{"compound": "SrCdInCl5", "space_group": "C2/c", "method": "r2SCAN+rVV10", "⟨V_Bader⟩(Sr) [Å3]": 18.8, "⟨V_Bader⟩(Cd) [Å3]": 20.0, "⟨V_Bader⟩(In) [Å3]": 33.0, "⟨V_Bader⟩(Cl) [Å3]": 35.6}
{"compound": "Sr2Pt3CuZn4", "space_group": "P-4m2", "method": "DFT (r2SCAN)", "electric field gradient V_zz at Sr [×10²¹ V/m²]": 1.88, "strontium electric field gradient (EFG) asymmetry parameter": 0.99, "modulus of the strontium nuclear quadrupole coupling e²Qq/h [MHz]": 13.9, "highest ν_NQR(Sr) [MHz]": 2.12, "electric field gradient V_zz at Cu [×10²¹ V/m²]": 4.85, "copper electric field gradient (EFG) asymmetry parameter": 0.00}
{"compound": "Sr3Bi2F", "space_group": "Pnma", "method": "r2SCAN+rVV10", "DOS at the Fermi level (SOC included) [per eV per atom]": 0.25}
{"compound": "K2ZrF6 (potassium hexafluorozirconate)", "space_group": "C2/c", "method": "DFT (r2SCAN)", "elastic constant C46 [GPa]": -7.3}
{"compound": "SnWO4 (tin tungstate)", "space_group": "Cmmm", "method": "DFT (r2SCAN)", "average spin moment m_s per W site including the moments it induces [μB]": 0.37}
{"compound": "Li2USn3Se6", "space_group": "C2/m", "method": "r2SCAN+rVV10", "U-site μ_spin magnitude (incl. SOC) [μB]": 1.88}
{"compound": "CaVBr4", "space_group": "C2/m", "method": "hybrid DFT (HSE06)", "largest magnitude of the magnetisation integrated over one V-centred atomic sphere [μB]": 2.61}
{"compound": "ZrCoIrGa", "space_group": "F-43m", "method": "DFT (r2SCAN)", "Co–Ga nearest-neighbor distance [Å]": 2.70, "Zr–Co nearest-neighbor distance [Å]": 2.70, "Zr–Ir nearest-neighbor distance [Å]": 2.70}